Calculated properties

hydroxylated (101) face of α-cristobalite SiO2 with 4.9 OH nm⁻² present as single silanols, band of the rock of CH3 bonded to Si (the 3rd highest in wavenumber of 3 such; one mode per cell) at the reacting site before the step O-SiMe3* + MgCp2 → O-Mg(C5H5)* + Si(C5H5)Me3 (earlier: SiMe3(NMe2) binds at O-H and loses NMe2 as HNMe2), 1.6 nm² surface cell
functional: PBEsol
remark: not checked against measurements; less sure, as it couples to atoms that were held
IR intensity per cell with the field normal to the surface: 0.2 km/mol

c-BN, complex formed by a S atom occupying a N lattice site and a B monovacancy, charge +1, spin 1/2, about Cs symmetry, nucleus: S with 3 B at 1.88 to 1.89 Å, part of the defect, 2.37 Å from the atom with the most spin
functional: DD-PBE0 on HSE06 geometries
remark: may be spin-contaminated
³³S NQCC: -14.4 MHz
spin-up minus spin-down electron count in the atom's Voronoi cell: 0.052 electrons

amorphous indium gallium zinc oxide with an atomic ratio of In:Ga:Zn = 2:3:1, O atom (bonded to 1 In, 1 Ga and 1 Zn; 3.98 Å from the defect) at interstitial H (charge +1; as a hydroxyl; nearest metals Zn at 2.3 Å, Ga at 2.6 Å, In at 2.6 Å, In at 2.7 Å and Ga at 2.9 Å)
functional: LAK on r2SCAN geometries
remark: such values missed their lab check; a learned potential made the glass
¹⁷O C_Q: 5.76 MHz

gaseous WCl2Br, name: bromodichlorotungsten
functional: G0W0@ωB97X-D3(BJ)//ωB97X-D3(BJ)
remark: not checked against measurements
IE of occupied level 7, numbered from the top with degenerate levels merged: 13.2 eV
IE of occupied level 8, numbered from the top with degenerate levels merged: 13.2 eV
IE of occupied level 9, numbered from the top with degenerate levels merged: 13.5 eV
IE of occupied level 10, numbered from the top with degenerate levels merged: 13.8 eV
IE of occupied level 11, numbered from the top with degenerate levels merged: 14.3 eV
IE of occupied level 12, numbered from the top with degenerate levels merged: 24.2 eV

non-crystalline InGaZnO4, O atom (bonded to 2 In and 2 Zn; 3.64 Å from the defect) at an O vacancy (charge +2; the missing O was bonded to 3 In; nearest metals In at 2.1 Å, In at 2.2 Å, In at 2.4 Å, Ga at 3.2 Å and In at 3.3 Å)
functional: HSE06 on r2SCAN geometries
remark: such values missed their lab check; a learned potential made the glass
¹⁷O C_Q: -2.27 MHz

amorphous In-Ga oxide (In:Ga = 2:1), Ga atom (bonded to 5 O at 1.83 to 2.29 Å), defect-free, quenched sample 3
functional: HSE06 on r2SCAN geometries
remark: such values missed their lab check; a learned potential made the glass
⁷¹Ga quadrupole coupling constant (C_Q): 27.6 MHz

the gas-phase oxidative addition Ir(C2H4)Cp + CH4 → IrH(C2H4)(CH3)Cp
functional: transition-state theory with Eckart tunneling on PBE0-D3(BJ)//ωB97X-D3(BJ)
remark: the same calculation in ωB97M-V missed its lab check on rates; overstated, as the saddle lies below the reactants; may be far slower at low pressure
log10 of the bimolecular rate constant in cm³/(molecule·s) at 100 °C (high-pressure limit): -9.6
log10 of the bimolecular rate constant in cm³/(molecule·s) at 200 °C (high-pressure limit): -10.1
log10 of the bimolecular rate constant in cm³/(molecule·s) at 300 °C (high-pressure limit): -10.6
log10 of the bimolecular rate constant in cm³/(molecule·s) at 400 °C (high-pressure limit): -10.9

4H-CSi [#186], complex formed by a Ga atom occupying a Si lattice site and an O atom occupying a C lattice site, 4H polytype, charge 0, spin 1/2, on the hexagonal site of Si and the quasi-cubic site of C, about C1 symmetry, nucleus: Si with 4 C at 1.88 to 1.90 Å, 2.88 Å from the atom with the most spin
functional: r2SCAN on HSE06 geometries
remark: the isotropic part lacks core polarization
²⁹Si isotropic hyperfine coupling constant: -54.2 MHz
b(²⁹Si) (A∥ = a + 2b): -2.21 MHz

HfO2 [Pca21], Si on Hf's site next to Zr on Hf's site, charge -1, spin 1/2, about C1 symmetry, nucleus: O with 1 Si at 1.71 Å and 2 Hf at 2.11 to 2.23 Å, 1.71 Å from the atom with the most spin
functional: HSE06
remark: the electron may be partly the host's own
¹⁷O principal hyperfine coupling constant (smallest in magnitude): -44.6 MHz
principal component of A(¹⁷O) with the second-largest magnitude: -45.5 MHz
¹⁷O principal hyperfine coupling constant (largest in magnitude): -68.2 MHz
core spin-polarisation contribution to A_iso(¹⁷O): 5.11 MHz

amorphous In-Zn mixed oxide with a molar In-to-Zn ratio of 2:1, O atom (bonded to 4 In at 2.11 to 2.26 Å), defect-free quenched configuration #5
functional: r2SCAN
remark: such values missed their lab check; a learned potential made the glass
¹⁷O C_Q: 1.45 MHz
EFG tensor asymmetry: 0.86

amorphous In-Ga-Zn oxide (In:Ga:Zn = 1:3:6), O atom (neighbours Zn at 1.90 Å (which has 3 O), Zn at 1.93 Å (3 O), Zn at 1.99 Å (4 O), Zn at 2.08 Å (4 O); H at 2.29 Å; 1.85 Å from the defect) at an O vacancy with one H 4.0 Å away (charge 0; as H on metal; the missing O was bonded to 1 Ga and 3 Zn; the metals nearest to the vacant site are Zn at 1.6 Å, Zn at 1.7 Å, Zn at 1.8 Å, Zn at 3.5 Å and Zn at 3.5 Å)
functional: r2SCAN
remark: a learned potential made the glass; this form is never the stable one in HSE06
local s spin magnetization inside the PAW sphere: 0.005 electrons
spin-up minus spin-down p occupancy of the atom's PAW sphere: 0.105 electrons

the aqueous oxidation of the Si-Si bond of SiH3-SiH3 (a cluster model of silicon) by H2O2 with HCl, 3 further explicit waters, etchant at 1 mol/L, its parts already together, multistep oxidation
functional: ωB97M-V/SMD//B3LYP-D4
remark: this method missed its lab check; the vibrations don't confirm a saddle
gas-phase electronic term ΔE‡_gas of the Gibbs energy of activation at 25 °C: 224.6 kJ mol⁻¹
ΔΔG‡_solv (continuum model, 25 °C): -131.3 kJ mol⁻¹
ΔZPE term of the free-energy barrier ΔG‡ at 25 °C: -1.6 kJ mol⁻¹
thermal contribution to the activation enthalpy (excluding zero-point energy) at 25 °C: 0.7 kJ mol⁻¹
entropy term (-TΔS) of the free energy barrier at 25 °C: 42.1 kJ mol⁻¹